DFT results

Task: estimate the PBEsol result for CdMg3S2Te2 [R3m, No. 160].
Answer: volume 27.8 Å³ per atom

Q: What does r2SCAN give for CsYMnCl6 [P-31c]?
A: The formation energy is -2.25 eV per atom.

Task: estimate the r2SCAN result for In5Ga2NSb6 [R3m, No. 160].
Answer: density of states within about 0.4 eV of the Fermi level 0.122 states/eV per atom

Q: What does PBEsol give for FeNi2S4 [C2/m] (on the lattice of FeV2S4)?
A: The mean distance to the nearest neighbour is 2.237 Å and the mean distance from the Ni site to its 6 nearest neighbours is 2.316 Å.

Q: What does r2SCAN give for Ba2LaSbO6 [Fm-3m, No. 225]?
A: The computed smallest direct gap is 4.924 eV.

Task: estimate the r2SCAN result for LiScTaCoCu2Al3 [Pm, No. 6] (-0.8% equibiaxial strain in (001)).
Answer: density of states within about 0.2 eV of the Fermi level 0.644 states/eV per atom, energy relative to the unstrained cell 0.920 meV/atom and mean in-plane stress, positive in tension -1.260 GPa

Task: estimate the PBEsol result for Sr3V2O8 (strontium vanadium oxide) [C2, No. 5] (+1.6% equibiaxial strain in (001)) (remark: doubtful).
Answer: mean electron effective mass 2.04 electron masses

Task: estimate the PBEsol result for Mg3HfTi2Ag6 [Cmmm] (-2% uniaxial strain along [100]).
Answer: density of states within about 0.4 eV of the Fermi level 0.737 states/eV per atom, spin polarisation near the Fermi level 2.26 %, largest spin moment on one atom 0.646 μB, energy relative to the unstrained cell 1.511 meV/atom and uniaxial stress, positive in tension -1.211 GPa